With N12, we obtain for BaZn in Cmcm an electronic density of states near the Fermi level (within about 0.2 eV) of 0.889 states/eV per atom and an average Fermi velocity of 2.895 10⁵ m/s.
Calculations on HfCuGe in P63mc (on the lattice of HfCuSn) with optB88-vdW yield an electronic density of states near the Fermi level (within about 0.2 eV) of 0.374 states/eV per atom.
Calculations on AlHfZrC in P-3m1, #164 with DFT (LDA) yield an electronic density of states near the Fermi level (within about 0.2 eV) of 0.323 states/eV per atom.
With DFT-PBEsol, we obtain for AlHf2SiGe in Imm2, #44 an electronic density of states near the Fermi level (within about 0.2 eV) of 0.374 states/eV per atom, an isotropic shear modulus μ (Hill approximation) of 79.70 GPa, a Young's modulus E in the Hill approximation of 200.6 GPa, a νH of 0.258, a polycrystalline longitudinal sound velocity of 5.066 km s⁻¹ and a polycrystalline shear wave velocity of 2.893 km s⁻¹.
With DFT-PBEsol, we obtain for In2Ni6N in Fm-3m, #225 an electronic density of states near the Fermi level (within about 0.2 eV) of 0.661 states/eV per atom, an isotropic shear modulus μ (Hill approximation) of 58.67 GPa, a Young's modulus E in the Hill approximation of 158.8 GPa, a c11 of 232.1 GPa, a c12 of 154.5 GPa and a c44 of 77.43 GPa.
With DFT-r2SCAN, we obtain for HfNi2Si2 in I4/mmm (+1% uniaxial strain along [001]) an electronic density of states near the Fermi level (within about 0.2 eV) of 0.518 states/eV per atom, a direction-averaged ωp of 5.426 eV, an unscreened plasma energy in the basal plane of 4.679 eV, an ωp ∥ c of 6.674 eV, a bulk resistivity × MFP, directional mean of 9.809 10⁻¹⁶ Ω m² and an ab-plane ρ × λ of 12.06 10⁻¹⁶ Ω m².
Calculations on VZr2B4 in Immm, #71 with DFT (LDA) yield an electronic density of states near the Fermi level (within about 0.2 eV) of 0.446 states/eV per atom.
Calculations on Nb4AsP3 in Pmm2, #25 (under biaxial strain of -3% in the (001) plane) with MS-PBEl yield an electronic density of states near the Fermi level (within about 0.2 eV) of 0.170 states/eV per atom, a ΔE vs. the undeformed cell of 34.58 meV atom⁻¹ and a mean in-plane stress (negative in compression) of -11.23 GPa.
With DFT-HSE06, we obtain for GaIn3Se6 in R3, #146 an electronic density of states near the Fermi level (within about 0.2 eV) of 0.086 states/eV per atom.
Calculations on GaZr2N in P63/mmc, #194 (same cell size and shape as Ti2GaN) with r2SCAN+D3(BJ)-ATM yield an electronic density of states near the Fermi level (within about 0.2 eV) of 0.249 states/eV per atom.
With TASK, we obtain for CGeSi4 in Imm2, #44 an electronic density of states near the Fermi level (within about 0.2 eV) of 0.025 states/eV per atom.
With BEEF-vdW, we obtain for CoNb2 in I4/mcm, #140 an electronic density of states near the Fermi level (within about 0.2 eV) of 0.934 states/eV per atom.
Calculations on GaAgMg2Ba in I4mm, #107 with DFT-r2SCAN yield an electronic density of states near the Fermi level (within about 0.2 eV) of 0.680 states/eV per atom, a direction-averaged ωp of 3.671 eV, an unscreened plasma energy in the basal plane of 3.290 eV, an ωp ∥ c of 4.335 eV, a bulk resistivity × MFP, directional mean of 20.32 10⁻¹⁶ Ω m² and an ab-plane ρ × λ of 20.31 10⁻¹⁶ Ω m².
With DFT-HSE06, we obtain for ZnNb5 in P-62m, #189 (same cell size and shape as Zr5Zn) an electronic density of states near the Fermi level (within about 0.2 eV) of 0.965 states/eV per atom.
With DFT-PBEsol, we obtain for Y2LaNC2 in P-3m1, #164 (+2% biaxial strain parallel to (0001), zero out-of-plane strain) an electronic density of states near the Fermi level (within about 0.2 eV) of 1.084 states/eV per atom, a ΔE vs. the undeformed cell of 11.32 meV atom⁻¹ and a mean in-plane stress (negative in compression) of 5.309 GPa.
With DFT (LDA), we obtain for Sn4Cu2Pd in R-3m, #166 an electronic density of states near the Fermi level (within about 0.2 eV) of 0.377 states/eV per atom.
Calculations on MoWTa2 in P4/mmm, #123 with HISS+SOC yield an electronic density of states near the Fermi level (within about 0.2 eV) of 0.664 states/eV per atom and an average Fermi velocity of 6.480 10⁵ m/s.
With TM, we obtain for In2Rh3Ti in P4/mmm, #123 an electronic density of states near the Fermi level (within about 0.2 eV) of 0.475 states/eV per atom.
With DFT-HSE06, we obtain for NiTaAs in P-62m, #189 an electronic density of states near the Fermi level (within about 0.2 eV) of 0.376 states/eV per atom.
Calculations on Co2CaSi2N in I4/mmm, #139 with MS2 yield an electronic density of states near the Fermi level (within about 0.2 eV) of 0.578 states/eV per atom.
With HSE06+D3(BJ), we obtain for WTiSSe3 in P3m1, #156 an electronic density of states near the Fermi level (within about 0.2 eV) of 0.159 states/eV per atom, an isotropic shear modulus μ (Hill approximation) of 39.98 GPa, a Young's modulus E in the Hill approximation of 98.69 GPa, a c11 of 194.6 GPa, a c12 of 50.90 GPa and a c13 of 14.29 GPa.
Calculations on SnGe in P-6m2, #187 (+1.5% [0001] uniaxial strain, lateral dimensions fixed) with DFT-HSE06 yield an electronic density of states near the Fermi level (within about 0.2 eV) of 0.012 states/eV per atom.
Calculations on HgCu2GeSe2Te2 in Fmm2, #42 (under biaxial strain of -1.6% in the (010) plane) with DFT-r2SCAN yield an electronic density of states near the Fermi level (within about 0.2 eV) of 0.054 states/eV per atom, a ΔE vs. the undeformed cell of 4.204 meV atom⁻¹ and a mean in-plane stress (negative in compression) of -1.656 GPa.
With OFR2, we obtain for GaTaHfC in P-3m1, #164 an electronic density of states near the Fermi level (within about 0.2 eV) of 0.292 states/eV per atom.